Computed values

1. non-crystalline ZnSnO3, reaction Sn-O + H2 → Sn-H + H-O of one molecule with one Sn-O bond, at a representative 2.09 Å Sn–O bond, with the attacked Sn coordinated by 6 O, and the leaving O by 2 Sn and 1 Zn at 98° and 108° to that bond: r2SCAN+rVV10 (remark: this method missed its lab check on reaction energies; a learned potential made the glass; other bonds change too; the search is unsure in glasses with a metal; reducing the cations instead may be far more favourable) E(product) − E(empty glass) − E(free molecule) 1.69 eV
2. the reaction H2* → 2 H* on Ni/Si-terminated NiSi(111) precovered with 6.9 Cl per nm², 1.16 nm² cell: r2SCAN+rVV10//rev-vdW-DF2 (remark: not checked against measurements; the layer rearranges into a higher form than its reference, and a lower one may exist) ΔE_rxn (species adsorbed separately) -0.07 eV
3. reaction H2O* + O* → 2 OH* on Si-terminated TaSi2(10-12) precovered with 11.8 O per nm², surface cell area 1.53 nm²: rev-vdW-DF2 (remark: not checked against measurements; the surface itself rearranges; the layer rearranges into a lower form than its reference; the layer has a lower arrangement that the search missed) ΔE_rxn (species adsorbed separately) -1.87 eV
4. elementary step CH3OH* → CH3* + OH* over Al/Cu-terminated η2-CuAl(001) with lattice axes ordered b < c < a: rev-vdW-DF2 (remark: not checked against measurements) ΔE_rxn (species adsorbed separately) -1.64 eV
5. Ge(001)-(2×1) with no spectator adsorbates around the reaction site, reaction AsH2* → AsH* + H* (decomposition of an adsorbed fragment; the group's H moves to a surface Ge atom that is bonded to its site, and its As atom bonds to a surface Ge atom that is bonded to its site) at neighbouring atoms of two dimers in one row (Ge-AsH2 and Ge-H), 2.56 nm² surface cell: HSE06-D3(BJ)//r2SCAN+rVV10 (remark: not checked against measurements) energy change of the reaction -0.20 eV, best-site reaction energy to the product, among the sites sampled -0.65 eV
6. (-111) surface of monoclinic ZrO2, hydroxylated with 4.5 bridging OH per nm², reaction O-H* + HfCp(NMe2)3 → O-Hf(C5H5)(NMe2)2* + HNMe2 (first ligand exchange), 1.33 nm² supercell: RPBE//r2SCAN+rVV10 (remark: not checked against measurements) final-state energy with the by-product desorbed, referenced to the isolated reactants -0.18 eV, overall reaction energy at the most favourable site found (isolated reactants → isolated products) -0.23 eV, E(adsorbed products before desorption) − E(separated reactants) 0.50 eV, gaseous product desorption energy -0.68 eV
7. Langmuir–Hinshelwood step cyclo[CCHCHCHCHCH](a) + O(a) → cyclo[CCCHCHCHCH](a) + OH(a) over Rh(100): optB88-vdW//rev-vdW-DF2 (remark: not checked against measurements) ΔE_rxn (species adsorbed separately) -0.14 eV
8. elementary step HCHO* → CH2* + O* on the Ru(0001) surface precovered by 3.1 Me-amd nm⁻², 1.59 nm² cell, Me-amd: N,N'-dimethylacetamidinate: RPBE//rev-vdW-DF2 (remark: not checked against measurements) ΔE_rxn (species adsorbed separately) -1.06 eV